rev-vdW-DF2 run on the reaction HCHO* → CH2* + O* on Rh(111) precovered with 3.0 PF3 per nm², 1.01 nm² cell (remark: not checked against measurements) finished: reaction energy E_rxn, non-interacting separate adsorbates = -0.24 eV
ωB97X-D3(BJ) run on saddle point (TS) located for the gas-phase silylation Ti(CH₃CH(CH₃)O)4 + SiH₄ → Ti(CH₃CH(CH₃)O)3(SiH₃) + CH₃CH(CH₃)OH, singlet pathway finished: absolute frequency of the imaginary mode = 1039 cm^-1, Ti–H bond length (additional bond between the reactants) = 2.13 Å, Mayer bond index of the additional Ti–H bond joining the two reactants = 0.13, Hirshfeld fragment charge (first reactant) = 0.19 e
HISS run on three-coordinated Si defect (2 × N, 1 × O neighbors) near the interface of Si(001) with Si₂N₂O, 3.4 Å into the amorphous Si2N2O from interface 2, total charge 0, reaction: Si• + HF → Si-F + H (remark: one path at one site in one model; the released atom ends up bonded, not free; an end point may not be fully relaxed; the path dips below its start; the reactants have a lower arrangement; not checked against measurements) finished: energy of reaction (final minus initial state) = -1.22 eV
HSE06 on r²SCAN geometries run on amorphous InGaZnO4 of low density (5.24 g/cm³), O atom (bonded to 1 Ga and 2 Zn; 3.03 Å from the defect) at an O vacancy holding two H (charge 0; as two H on metals; the missing O was bonded to 1 In, 1 Ga and 1 Zn; nearest metals Ga at 1.7 Å, Zn at 2.0 Å, In at 2.6 Å, Zn at 3.0 Å and In at 3.6 Å) (remark: such values missed their lab check; a learned potential made the glass; includes a lasting rearrangement of the glass) finished: ¹⁷O quadrupole coupling constant (C_Q) = 4.37 MHz
r²SCAN+rVV10 run on parallel bilayer of H-WTe2 on ZrS2 sliding from AbC AbA to AbC BcB stacking, stacking listed bottom to top, anions in uppercase, layers strained to a common in-plane lattice constant (remark: not checked against measurements) finished: lattice constant = 3.604 Å, ZrS₂ layer biaxial strain = -1.99 %, biaxial strain of the H-WTe2 layer = 1.78 %
PBEsol ΔSCF on HSE06 geometries run on amorphous SiO₂ with a monoclinic HfO₂(001) overlayer, O atom (bonded to 4 Hf at 2.18 to 2.23 Å; 3.1 Å from the defect's centre; 2.6 Å into the monoclinic HfO2 from the interface) at an O vacancy (charge 0; 0.8 Å into the monoclinic HfO2 from the interface) in a stack (remark: atoms' shifts narrowly missed their lab check; one small model of the interface) finished: change in the same atom's O 1s binding energy on introducing the defect = 0.03 eV, initial-state contribution to the O 1s core-level shift relative to the same atom without the defect = 0.05 eV, contribution of final-state screening to the oxygen 1s XPS shift compared with the same atom without the defect = -0.02 eV
DD-PBE0 on HSE06 geometries run on 4H-carborundum, complex formed by an As substitutional on Si and a vanadium substitutional on Si, 4H polytype, charge +1, spin 1/2, on the hexagonal site of Si and the quasi-cubic site of Si, about Cs symmetry, nucleus: Si with 4 C at 1.87 to 1.90 Å, 3.04 Å from the atom with the most spin finished: net spin within the atom's Voronoi cell = 0.012 electrons
ωB97M-V//r²SCAN+rVV10 run on a-HfO₂ with 6.7 OH/nm², reaction O-Hf(NEtMe)3* + H2O → O-Hf(NEtMe)2(OH)* + HNEtMe (co-reactant's ligand exchange; following O-H* + Hf(NEtMe)4 → O-Hf(NEtMe)3* + HNEtMe; the grafted Hf is bonded to two O and one OH of the surface), surface cell area 1.19 nm² (remark: not checked against measurements; one patch of a glass that a learned potential made; the reference surface relaxed to a lower form) finished: precursor-state adsorption energy before reaction (negative = bound) = -0.81 eV, net reaction energy including product desorption, from separated reactants to separated products = -0.38 eV, best-site reaction energy including product desorption, from separated reactants to separated products (best of the sites found) = -0.54 eV, energy of the adsorbed products relative to the separated reactants, before desorption = -1.22 eV, E_des (product) = 0.84 eV
PBEsol run on MoSi₂ (moly disilicide), [11̄0] step on the (110) surface, C11b-type, (3 3 2̄) vicinal surface, terrace width 11.7 Å, unreconstructed one-layer-high step, edge termination most stable in PBEsol at mid-range μ, lowest-coordinated Si with CN = 5, non-stoichiometric with +1 Si per period beyond bulk and terrace content (remark: such dipoles came out smaller than the few measured ones) finished: step dipole moment per repeat unit (positive when it reduces the work function) = -0.113 D
rev-vdW-DF2 with HSE06 band edges run on cubic ordered Ga₀.₈₇₅Al₀.₁₂₅As (space group F4̄3m, cubic), In substitutional on Al, ordered alloy, chemical potentials referenced to the elemental phases (remark: not checked against measurements) finished: defect formation enthalpy with the Fermi energy at midgap = 0.86 eV, ground-state defect charge for E_F − E_V = E_g/2 = 0.00 e
harmonic transition-state theory on RPBE//rev-vdW-DF2 run on the reaction Mo(NH2)Br4* + H* → Mo(NH2)Br3* + HBr* on Mo/N-terminated β-Mo2N(001) (remark: the path's real top is probably higher; only an estimate, as no saddle converged) finished: log10 of the forward rate constant in s⁻¹ at 200 °C, per site at unit coverages = -13.3, log10 of the forward rate constant in s⁻¹ at 300 °C, per site at unit coverages = -8.5, log10 of the forward rate constant in s⁻¹ at 400 °C, per site at unit coverages = -5.1, log10 of the reverse reaction rate per site in s⁻¹ at unit coverages and 300 °C = 2.0
transition-state theory on HSE06-D3(BJ)//r²SCAN+rVV10 run on Si(110) slab with the remaining surface sites capped by H atoms, reaction I* + H* → HI(g) (recombinative desorption) at two bonded surface atoms (Si-I and Ge-H), 1.25 nm² surface cell (remark: r2SCAN+rVV10 missed its lab check on barriers; the products lie above the transition state; the saddle may be that of another motion) finished: decimal log of the per-second rate constant for surmounting the reaction barrier at 400 °C = -5.2, decimal log of the per-second rate constant for surmounting the reaction barrier at 600 °C = -1.0, decimal log of the per-second rate constant for surmounting the reaction barrier at 800 °C = 1.7, decimal log of the per-second rate constant for surmounting the reaction barrier at 1000 °C = 3.6
PBE0-D3(BJ)//ωB97X-D3(BJ) run on gas-phase Zr(N(CH₃)₂)4 + N₂H₄ → Zr(N(CH₃)₂)3(NH₂NH) + HN(CH₃)₂ (remark: the same calculation in ωB97M-V missed its lab check on activation energies) finished: H(TS) − H(separated reactants) at 298 K on the singlet (S = 0) surface = -20.3 kJ mol⁻¹
HSE06//r²SCAN+rVV10 run on GaN(0001), with OH on three in four of the top Ga atoms and H2O on the rest, after adsorbing 3.8 HCl per nm², removal of one surface atom as GaCl3(g), 1.05 nm² cell (remark: not checked against measurements; a rebuilt layer, which a real surface needn't reach; an upper bound; the polar slab has an unscreened field; the starting surface has a lower form) finished: energy required for removal at the least strongly held site found, any ligands being taken from the surface = 3.80 eV
rev-vdW-DF2 run on Ti(NH3)CpCl adsorbed on N/Ti-terminated TiN(100) finished: shortest interfacial Ti–N bond, adsorbate Ti to surface N = 2.02 Å, minimum Ti-Ti bond length between adsorbate and surface = 2.94 Å, shortest interfacial Cl–Ti bond, adsorbate Cl to surface Ti = 2.55 Å, longest Ti-C bond length in the adsorbate = 2.40 Å, largest C-C bond length inside the adsorbate = 1.44 Å, titanium–chlorine bond length in the adsorbate = 2.42 Å
optB88-vdW//rev-vdW-DF2 run on the reaction Ru(CH2CHCHCH2)(PhEt)(g) + 4 CH3CH(CH3)OH(g) → Ru(s) + 4 CH3C(CH3)O(g) + 6 C2H4(g), PhEt: ethylbenzene (remark: this method missed its lab check, putting depositions too far uphill) finished: E_elec(products) − E_elec(reactants) = 3.63 eV, reaction free energy at 200 °C with each gas at 1 bar = -1.32 eV, reaction free energy at 300 °C with each gas at 1 bar = -2.22 eV, reaction free energy at 400 °C with each gas at 1 bar = -3.12 eV